First-principles data

With HLE16, we obtain for a (110)-oriented ferroelectric orthorhombic hafnium oxide surface (10.9 Å thick film) a valence band maximum below the vacuum level of 7.26 eV.
Calculations on Ti₃TaIn₂ (space group P-3m1, no. 164) with HISS yield a density of states within about 0.2 eV of the Fermi energy of 0.506 states/eV per atom.
With DFT-PBEsol, we obtain for sodium incorporated on the cobalt sublattice in L12 TaCo₃ (space group Pm-3m, no. 221) (site fraction 1/24) a substitutional energy of 4.18 eV.
Calculations on Se substituting for S (6-fold site) in ikunolite (Bi4S3) (space group R-3m) (1 in 12) with vdW-DF2 yield a density of states within about 0.4 eV of the Fermi energy of 0.199 states/eV per atom.
Calculations on BeZn₃Se₄ (space group I-42m, no. 121) with PET-OMat-S+D3(BJ) (machine-learned potential) yield a mean atomic volume of 21.0 Å3/atom.
With r²SCAN+D3(BJ)-ATM, we obtain for Sr2Ag3AlSn4 (space group P-4m2) a density of states within about 0.4 eV of the Fermi energy of 0.248 states/eV per atom.
Calculations on a (10-10)-oriented Zr₃Rh₂PdAl₃ surface (space group P-62m, no. 189) (6.2 Å thick film) with rev-vdW-DF2 yield a vacuum work function of 3.92 eV.
Calculations on Mg₄Ag₃Ga (space group P4/mmm, no. 123) with DFT (r2SCAN) yield a density of states within about 0.4 eV of the Fermi energy of 0.283 states/eV per atom.
With DFT (r2SCAN), we obtain for bromine incorporated on the sulfur sublattice (site 2 of 6) in Hg₂Zn₅S₆Te (space group R3m, no. 160) (site fraction 1/18) (remark: doubtful: the moment doesn't fit the electron count, so bands are partly filled on this k-mesh) a net spin magnetic moment per cell of 0.556 μ_B and a maximum local spin moment of 0.033 μ_B.
Calculations on a (100)-oriented BaRu₂Ge₂ surface (space group Fddd, no. 70) (6.3 Å thick film) with DFT (r2SCAN) yield a density of states within about 0.2 eV of the Fermi energy of 0.689 states/eV per atom.
With hybrid DFT (HSE06), we obtain for neutral antisite gold on the palladium sublattice (site 3 of 3) in Pd₅Au (space group C2/m, no. 12) (36-atom supercell) a density of states within about 0.4 eV of the Fermi energy of 1.107 states/eV per atom.
With DFT-PBEsol, we obtain for a (010)-oriented Ni₂Cu surface (space group C2/c, no. 15) (8.6 Å thick film) a mean distance to the closest neighbouring atom of 2.402 Å, a vertical distance between the film's topmost and bottommost nuclei of 7.051 Å and a closest atom–atom distance of 2.373 Å.